Calculations on ScHfCoZn in P4mm with DFT-PBEsol yield a lowest optical phonon frequency at Γ (imaginary shown as negative) of 113.3 1/cm.
With PET-MAD-S 1.6 (machine-learned potential), we obtain for Pt2AuGa2 in P4/mbm a lowest optical phonon frequency at Γ (imaginary shown as negative) of 20.98 1/cm.
Calculations on Ni3AgSn2Sb in Cm with MACE-MPA-0 (machine-learned potential) yield a lowest optical phonon frequency at Γ (imaginary shown as negative) of 68.98 1/cm.
With DFT-r2SCAN, we obtain for Ge3Si6C in R3m a lowest optical phonon frequency at Γ (imaginary shown as negative) of 66.69 1/cm.
Calculations on ordered In0.2Al0.8As0.4Sb0.6 in Cm with DFT-PBEsol yield a lowest optical phonon frequency at Γ (imaginary shown as negative) of 39.91 1/cm.
Calculations on Ti4Ir3 in P-1 with MACE-MPA-0 (machine-learned potential) (remark: doubtful) yield a lowest optical phonon frequency at Γ (imaginary shown as negative) of 65.46 1/cm.
With PET-OMat-S (machine-learned potential), we obtain for NbRhCuIn in F-43m a lowest optical phonon frequency at Γ (imaginary shown as negative) of 110.0 1/cm.
Calculations on ScBi3S6 in P2_1/m with DFT-PBEsol yield a lowest optical phonon frequency at Γ (imaginary shown as negative) of 17.46 1/cm.
Calculations on Rb2ZrCl4Br2 in I4/m with PET-MAD-S 1.6+D3(BJ) (machine-learned potential) yield a lowest optical phonon frequency at Γ (imaginary shown as negative) of 33.15 1/cm.
With DFT-PBEsol, we obtain for Zr2TaRh in P4/mmm a lowest optical phonon frequency at Γ (imaginary shown as negative) of 109.2 1/cm.
Calculations on In4GaPAs4 in Cm with DFT-PBEsol yield a lowest optical phonon frequency at Γ (imaginary shown as negative) of 47.03 1/cm.
Calculations on Ca2Hf3O8 in C2/m with MACE-MPA-0 (machine-learned potential) yield a lowest optical phonon frequency at Γ (imaginary shown as negative) of 90.32 1/cm.
Calculations on Ba3CaMg in Cmcm with PET-MAD-S 1.6 (machine-learned potential) yield a lowest optical phonon frequency at Γ (imaginary shown as negative) of 30.47 1/cm.
Calculations on Ni2AuCu in I-4m2 with MACE-MPA-0 (machine-learned potential) yield a lowest optical phonon frequency at Γ (imaginary shown as negative) of 122.0 1/cm.
With DFT-r2SCAN, we obtain for Ti5Zn4Al in P4/mmm (remark: doubtful) a lowest optical phonon frequency at Γ (imaginary shown as negative) of 70.76 1/cm.
Calculations on Sr5CaZn6 in Cmmm with DFT-PBEsol yield a lowest optical phonon frequency at Γ (imaginary shown as negative) of 43.95 1/cm.
Calculations on FrRb2TaTe4 in I-42m with PET-MAD-S 1.6+D3(BJ) (machine-learned potential) yield a lowest optical phonon frequency at Γ (imaginary shown as negative) of 27.25 1/cm.
With rVV10, we obtain for MnNiS4 in C2/m a lowest optical phonon frequency at Γ (imaginary shown as negative) of 117.1 1/cm.
Calculations on IrCo3Ni in R3m with DFT-PBEsol yield a lowest optical phonon frequency at Γ (imaginary shown as negative) of 77.45 1/cm.
Calculations on ordered Ga0.2Al0.8As0.2Sb0.8 in R3m with PET-OMat-S (machine-learned potential) yield a lowest optical phonon frequency at Γ (imaginary shown as negative) of 36.02 1/cm.
With MACE-MPA-0 (machine-learned potential), we obtain for In5As2Sb3 in C2/m a lowest optical phonon frequency at Γ (imaginary shown as negative) of 40.29 1/cm.
Calculations on Co2PdSi2 in P4/mbm with DFT-PBEsol yield a lowest optical phonon frequency at Γ (imaginary shown as negative) of 26.30 1/cm.
Calculations on Pd5Zn2Si in Pbam with DFT-PBEsol yield a lowest optical phonon frequency at Γ (imaginary shown as negative) of 58.41 1/cm.
Calculations on Mg2La3In4 in C2/m with PET-MAD-S 1.6 (machine-learned potential) yield a lowest optical phonon frequency at Γ (imaginary shown as negative) of 33.96 1/cm.